{"compound": "orthorhombic IrCoNiAl3", "space_group": "#38", "system": "(010)-oriented surface, 8.2-Å-thick slab", "method": "PBEsol", "total magnetic moment per atom [μ_B/atom]": 0.0}
{"compound": "tetragonal Nb2PtPd9", "space_group": "#123", "system": "neutral Nb-site vacancy, relative to the pure elements, supercell of 24 atoms", "method": "r²SCAN+SOC", "remark": "doubtful: it includes the strain energy of another functional's geometry", "energy of formation [eV]": 2.6}
{"compound": "trigonal MgCd3S3Se", "space_group": "#156", "system": "neutral Cd-site vacancy (site 3 of 3), periodic cell with 32 atoms", "method": "PBEsol", "remark": "doubtful", "net spin magnetization integrated over the cell [μB]": 0.104, "largest atomic spin magnetic moment [μB]": 0.030}
{"compound": "Ca3AsClBr2", "space_group": "P4/mmm", "system": "Sb substituting for As, 1 in 4", "method": "HSE03", "calculated max. energy gap near E_F [eV]": 2.347, "calculated E_LUMO − E_HOMO [eV]": 2.347}
{"compound": "monoclinic GaAl3B2P6", "space_group": "#5", "system": "C replacing P (next to 2 Al and 2 B), substitution level 1/18", "method": "r2SCAN", "length of lattice vector a [Å]": 5.040, "b [Å]": 15.94, "lattice parameter c [Å]": 5.046, "average of the 4 shortest interatomic distances from the doping site [Å]": 1.848, "volumetric strain based on volume per atom [%]": -2.752}
{"compound": "orthorhombic HfTi3Si4", "space_group": "#26", "system": "neutral Ti-site vacancy (site 1 of 2), periodic cell with 32 atoms", "method": "r²SCAN+SOC", "density of states within about 0.4 eV of the Fermi energy [states/eV per atom]": 0.433}
{"compound": "Ti7FeIn4N4", "space_group": "P-6m2", "system": "far pair", "method": "r2SCAN", "shortest Fe···Fe pair distance d_min [Å]": 4.708}
{"compound": "trigonal CoNiW2P4", "space_group": "#164", "system": "neutral antisite Ni on the Co sublattice, relative to the pure elements, supercell of 32 atoms", "method": "r2SCAN", "energy of formation [eV]": 0.0}
{"compound": "monoclinic Sr2Ir2Sn", "space_group": "#15", "method": "LDA", "remark": "doubtful: it includes the strain energy of another functional's geometry", "heat of formation [eV atom⁻¹]": -0.5}
{"compound": "cubic Fr2Se", "space_group": "#225", "method": "PBEsol", "harmonic mean of the directional hole effective masses [m_e]": 1.513, "VRH shear modulus G [GPa]": 5.38, "aggregate Young's modulus Y (VRH) [GPa]": 14.28, "second-order elastic constant C11 [GPa]": 23.73, "second-order elastic constant C12 [GPa]": 8.62}
{"compound": "Sc4CNO2", "space_group": "I4/mmm", "method": "HISS", "density of states within about 0.2 eV of the Fermi energy [states/eV per atom]": 0.147}
{"compound": "triclinic In2Al2AsSb3", "space_group": "#1", "system": "(010)-oriented surface, 8.8-Å-thick slab", "method": "HSE06", "ionisation energy [eV]": 5.2}
{"compound": "BaIrAs2", "system": "thin film exposing the (001) face, ≈11-Å-thick layer, indices in the ordered crystal's lattice basis", "method": "HISS", "calculated E_gap [eV]": 0.0}
{"compound": "tetragonal Ag2CuSbTe4", "space_group": "#121", "method": "SevenNet-l3i5 (machine-learned potential)", "lowest optical phonon frequency at Γ (imaginary shown as negative) [cm^-1]": 26.50}
{"compound": "MgHfZrAg", "system": "thin film exposing the (110) face, thickness ≈ 9 Å, Zn substituted for the outermost Ag", "method": "PBEsol", "average nearest-neighbor distance [Å]": 2.855, "separation of the outermost nuclei along the surface normal [Å]": 6.757, "nearest-neighbour separation between a substitutional atom and the host film [Å]": 2.785}
{"compound": "Sr2MgCu3As4", "space_group": "C222", "system": "Mn substituting for Cu (5-fold site), 1 in 9", "method": "r2SCAN", "remark": "doubtful", "ΔE_sub [eV]": -0.1}
{"compound": "rhombohedral Bi2AsS", "space_group": "#166", "system": "(11-20)-oriented surface, 6.0-Å-thick slab", "method": "PBEsol", "surface formation energy [J/m^2]": 0.6}
{"compound": "tetragonal MgPd5Zn2", "space_group": "#139", "system": "(100)-oriented surface, 4.1-Å-thick slab", "method": "vdW-DF-C09", "remark": "doubtful: it includes the strain energy of another functional's geometry", "surface formation energy [J/m^2]": 1.9}
{"compound": "MnPd14Au", "space_group": "P4/mmm", "system": "Cd substituting for Pd (site 3 of 5), 1 in 28", "method": "HSE12s", "density of states within about 0.4 eV of the Fermi energy [states/eV per atom]": 0.447, "degree of spin polarisation around E_F [%]": -57.98, "largest atomic spin magnetic moment [μB]": 4.580}
{"compound": "orthorhombic Zr2Pt3Si4", "space_group": "#64", "system": "(110)-oriented surface, 7.6-Å-thick slab", "method": "r2SCAN", "surface formation energy [J/m^2]": 1.5}
{"compound": "tetragonal barium zirconium oxide", "space_group": "#140", "system": "Br replacing O (6-fold site), substitution level 1/24", "method": "HSE06", "remark": "doubtful: it includes the strain energy of another functional's geometry", "ΔE_sub [eV]": 6.2}
{"compound": "monoclinic SrZnF5", "space_group": "#15", "system": "K replacing Sr, substitution level 1/4", "method": "r2SCAN", "remark": "doubtful: the average over energy may be far from the value at the Fermi level itself, and can even change the other way", "density of states within about 0.4 eV of the Fermi energy [states/eV per atom]": 0.684}
{"compound": "tetragonal HfTi5Zr2O2", "space_group": "#139", "method": "HSE06", "remark": "doubtful: it includes the strain energy of another functional's geometry", "alloy formation enthalpy from the Pm-3m parent compounds Hf3ZrO and Ti3ZrO [meV per atom]": 13.89}
{"compound": "monoclinic PbZr3O7", "space_group": "#11", "system": "P replacing O (site 6 of 7), substitution level 1/28", "method": "r²SCAN+rVV10", "remark": "doubtful: it includes the strain energy of another functional's geometry", "ΔE_sub [eV]": 8.1}